Calculated properties

Task: estimate the LDA result for orthorhombic Ti3Te (Cmcm).
Answer: E_form -0.34 eV atom⁻¹

Q: What does SevenNet-l3i5 (machine-learned potential) give for rhombohedral GaAuBi2 (R3m) (remark: without LO-TO splitting)?
A: The highest-frequency Γ mode without LO–TO splitting is 162 cm-1.

Q: What does SOGGA give for triclinic TaTiMo10 (P-1)?
A: The electronic DOS in a window of about ±0.4 eV centered on the Fermi energy is 0.546 states/eV per atom.

Task: estimate the GGA-PBEsol result for rhombohedral CuPtF6 (R-3) (+2% uniaxial strain along [0001]).
Answer: magnetization M 0.12 μB/atom

Task: estimate the r²SCAN result for tetragonal BaGa3Al4 (P4/mmm).
Answer: atomic volume 21.0 Å^3/atom

Q: What does rVV10 give for trigonal LaPtBr (P-3m1)?
A: The atomic volume is 30.1 Å^3/atom.

Task: estimate the GGA-PBEsol result for monoclinic SrCa3Sn2O8 (Pm).
Answer: atomic volume 13.3 Å^3/atom

Q: What does GGA-PBEsol give for monoclinic Pb2BiSbSe5 (Cm) (remark: without LO-TO splitting)?
A: The highest-frequency Γ mode without LO–TO splitting is 170 cm-1.